First-principles data

formula	symmetry	case	method	remark	result
the reaction NH3* → NH2* + H* on Ru(10-15) precovered with 1.8 PhEt per nm²	-	1.69 nm² cell, PhEt: ethylbenzene	harmonic transition-state theory on RPBE//rev-vdW-DF2	any barrier to entering the layer is left out	log10 of the reactive sticking coefficient at 300 °C, neglecting site blocking by the layer -6.9
TiSi<sub>2</sub>	Cmcm, no. 63	substitutional tungsten impurity at the silicon site (W<sub>Si</sub>), the lowest of the inequivalent sites, rich limits set by the pure elements or spontaneous vacancies, ignoring other compounds	optB86b-vdW on r2SCAN geometries	not checked against measurements	dissolution energy of W from bulk W (Ti-rich) 0.95 eV; dissolution energy of W from bulk W (Si-rich) 1.80 eV
the gas-phase protolysis Al(CH3)2Cl + HN(CH3)2 → Al(N(CH3)2)(CH3)Cl + CH4	-	-	PBE0-D3(BJ)//ωB97X-D3(BJ)	-	molar reaction enthalpy Δ<sub>r</sub>H at T = 298 K -91.3 kJ/mol
interstitial Ir in amorphous Ta<sub>3</sub>N<sub>5</sub>	-	mean over cells' lowest sites	HSE06 on r2SCAN geometries	not checked against measurements; a learned potential made the glass	(3+/+) charge transition level above the VBM 1.50 eV
3C-SiC	F-43m, no. 216	phosphorus–vacancy complex (P<sub>Si</sub>–V<sub>C</sub>), 3C polytype, charge +2, spin 1/2, about C3v symmetry, nucleus: Si with 4 C at 1.88 to 1.91 Å, 6.27 Å from the atom with the most spin, mean of 3 alike	PBEsol on HSE06 geometries	the isotropic part lacks core polarization	Fermi-contact hyperfine coupling a for silicon-29 -3.13 MHz; silicon-29 dipolar hyperfine coupling constant (A∥ − A<sub>iso</sub>)/2 -0.67 MHz
a-SiO<sub>2</sub> with OH (reconstructed) + 5.5 HF nm⁻²	-	recoil ejection of SiF3 from the surface, kick along the outward normal to the group SiF3 as a whole, which has 2 Si-O bonds to the surface and whose Si lies 1.77 Å below the highest atom, 1.45 nm² cell at 0 K	DFT-r2SCAN	a learned potential made the glass; on a coarse k-mesh that may miss the band edges	theoretical VBM–CBM gap of the slab before the recoil kick 6.51 eV
additional F atom in a-Ta<sub>50</sub>C<sub>25</sub>N<sub>25</sub>	-	mean over cells, without zero-point energy	DFT-r2SCAN	not checked against measurements; an unconverged hop may be higher; for H in metallic glasses such barriers are mostly above the measured ones; a learned potential made the glass	activation energy for permeation per atom relative to F<sub>2</sub> gas -1.14 eV
TaN	P-6m2, no. 187	tin impurity atoms dissolved, rich limits set by the pure elements or spontaneous vacancies, ignoring other compounds	optB86b-vdW on r2SCAN geometries	not checked against measurements; this route is in doubt	equilibrium activation energy for diffusion by the interstitial mechanism, relative to its most stable site (Ta-rich limit) 13.65 eV; equilibrium activation energy for diffusion by the interstitial mechanism, relative to its most stable site (N-rich limit) 16.32 eV